First-principles data

* free pair of neutral oxygen and gold atoms, lowest-lying state found, central collision (b = 0), energy in the centre-of-mass frame: scalar-relativistic LDA (remark: not checked against measurements) distance of closest approach (at 1000 eV) 0.4931 Å, distance of closest approach (at 3000 eV) 0.3335 Å
* free pair of neutral oxygen and sodium atoms, lowest-lying state found, central collision (b = 0), energy in the centre-of-mass frame: scalar-relativistic MP2 (remark: not checked against measurements) distance of closest approach (at 1 eV) 1.419 Å, distance of closest approach (at 3 eV) 1.337 Å, distance of closest approach (at 30 eV) 0.907 Å, distance of closest approach (at 100 eV) 0.648 Å, distance of closest approach (at 300 eV) 0.4651 Å, distance of closest approach (at 1000 eV) 0.2927 Å
* an isolated pair of neutral Ne and V atoms, lowest electronic state found, head-on collision, by centre-of-mass energy: scalar-relativistic Hartree-Fock (remark: not checked against measurements) distance of closest approach (at 1000 eV) 0.401 Å, distance of closest approach (at 3000 eV) 0.2475 Å
* free pair of neutral strontium and gold atoms, lowest-lying state found, central collision (b = 0), energy in the centre-of-mass frame: scalar-relativistic LDA (remark: not checked against measurements) distance of closest approach (at 1 eV) 1.966 Å, distance of closest approach (at 3 eV) 1.875 Å, distance of closest approach (at 10 eV) 1.692 Å, distance of closest approach (at 30 eV) 1.466 Å, distance of closest approach (at 100 eV) 1.197 Å, distance of closest approach (at 300 eV) 0.959 Å
* free pair of neutral krypton and rubidium atoms, lowest-lying state found, central collision (b = 0), energy in the centre-of-mass frame: scalar-relativistic MP2 (remark: not checked against measurements) distance of closest approach (at 1000 eV) 0.627 Å, distance of closest approach (at 3000 eV) 0.443 Å
* free pair of neutral technetium and tungsten atoms, lowest-lying state found, central collision (b = 0), energy in the centre-of-mass frame: scalar-relativistic ωB97M-V (remark: not checked against measurements) distance of closest approach (at 300 eV) 0.938 Å, distance of closest approach (at 1000 eV) 0.713 Å, distance of closest approach (at 3000 eV) 0.526 Å
* free pair of neutral sodium and iridium atoms, lowest-lying state found, central collision (b = 0), energy in the centre-of-mass frame: scalar-relativistic r²SCAN (remark: not checked against measurements) distance of closest approach (at 300 eV) 0.757 Å, distance of closest approach (at 1000 eV) 0.535 Å, distance of closest approach (at 3000 eV) 0.3684 Å
* an isolated pair of neutral O and F atoms, lowest electronic state found, head-on collision, by centre-of-mass energy: scalar-relativistic MP2 (remark: not checked against measurements) distance of closest approach (at 1 eV) 1.053 Å, distance of closest approach (at 3 eV) 1.002 Å, distance of closest approach (at 10 eV) 0.898 Å, distance of closest approach (at 100 eV) 0.592 Å, distance of closest approach (at 300 eV) 0.4319 Å, distance of closest approach (at 1000 eV) 0.2653 Å